Simulation summary

## amorphous In-Ga-Zn-O (In:Ga:Zn = 1:3:2), Zn atom (bonded to 4 O; 3.45 Å from the defect) at an O vacancy (charge 0; the missing O was bonded to 2 In and 1 Ga; nearest metals In at 1.3 Å, In at 1.8 Å, Ga at 2.9 Å, Zn at 3.3 Å and Zn at 3.5 Å)
LAK on r2SCAN geometries results
remark: such values missed their lab check; a learned potential made the glass
quadrupole coupling C_Q of ⁶⁷Zn: 23.6 MHz

## hydrogenated amorphous silicon-carbon alloy (a-SiC:H) with 42 at.% H (model composition Si$_{40}$C$_{44}$H$_{60}$), reaction Si-C + CH3OH → Si-OCH3 + H-C of one molecule with one Si-C bond, at one 1.86 Å bond picked as typical, with the attacked Si bonded to 1 H and 3 C, and the leaving C to 4 Si at angles of 95°, 104° and 109° to the bond, in the product
r2SCAN+rVV10 results
remark: the glass is a bond-switching model
Bader charge of the attacked Si: 2.85 e
Bader charge of the leaving C: -1.93 e
Bader charge of the molecule's O: -1.42 e
Bader charge of the transferred H: -0.09 e

## Si vacancy near the interface in a HfO$_2$/SiO$_2$/Si(110) stack, 0.6 Å into the Si from interface 4, the lower (110) face of Si against SiO2, at a site bonded to 1 O + 3 Si
TASK results
remark: one site in one model; one charge is only metastable; the defect moves or rebonds away from this site; includes a wider rearrangement of the stack; the same calculation in HSE06 missed its lab check
transition level above valence band of Si (0/-1): 1.21 eV

## zinc-blende GaAs (F-43m), C on As's site next to interstitial Li, charge 0, C3v symmetry, atom: the defect's Li, with 1 C, 3 As and 6 Ga as neighbours
r2SCAN results
single-atom (Einstein) wavenumber (stiffest axis, with all other atoms held): 386 cm-1
single-atom (Einstein) wavenumber (middle axis, with all other atoms held): 385 cm-1
single-atom (Einstein) wavenumber (softest axis, with all other atoms held): 353 cm-1

## elemental silicon-I, substitutional Se paired with substitutional Pt, in its lowest form at each charge
HSE06 results
remark: the spin is unsure
change in formation energy at a hydrostatic volume change of -1.5% (charge 0): 15 meV
change in formation energy at a hydrostatic volume change of +1.5% (charge 0): -18 meV
change in formation energy at -2% biaxial strain in the (001) plane in the most favourable orientation (charge 0): -170 meV
change in formation energy at +2% biaxial strain in the (001) plane in the most favourable orientation (charge 0): -247 meV
change in formation energy at -1% strain under uniaxial stress along [110] in the most favourable orientation (charge 0): -126 meV
change in formation energy at +1% strain under uniaxial stress along [110] in the most favourable orientation (charge 0): -59 meV

## gas-phase abstraction Ru(cymene)(chd) + CH$_3$ → Ru(cyclo[C(C(CH$_3$)$_2$)CHCHC(CH$_3$)CHCH])(chd) + CH$_4$, chd: 1,3-cyclohexadiene, cymene: p-cymene
PW6B95-D3(BJ)//ωB97X-D3(BJ) results
remark: the same calculation in ωB97M-V missed its lab check on activation energies
activation enthalpy at 298 K (from separated reactants, doublet path): 19.3 kJ/mol

## α-cristobalite SiO2(101) with 4.9 single silanols per nm², reaction O-BF2* + H2O → O-BF(OH)* + HF (co-reactant's ligand exchange; following O-H* + BF3 → O-BF2* + HF; the grafted B is bonded to one O of the surface), 1.63 nm² cell
r2SCAN+rVV10 results
B-O distance at the transition state (a bond that the reaction forms): 1.45 Å
H-O distance at the transition state (a bond that the reaction forms): 1.00 Å
H-F distance at the transition state (a bond that the reaction forms): 1.20 Å
O-H distance at the transition state (a bond that the reaction breaks, shorter of two): 1.15 Å
O-H distance at the transition state (a bond that the reaction breaks, longer of two): 1.71 Å
B-F distance at the transition state (a bond that the reaction breaks): 1.70 Å

## bixbyite diindium trioxide, Au at the In position, on the In site with 6 O neighbours at a mean 2.18 Å, net spin 0 μB at charge +2 and 1 μB at charge +1
HISS results
remark: one charge is never the lowest (negative U); the carrier changes its orbital on the way; from an extrapolated curve; such barriers missed their lab check, and real ones can be far lower
classical capture barrier from the configuration-coordinate curves (electron capture at charge +2): 0.02 eV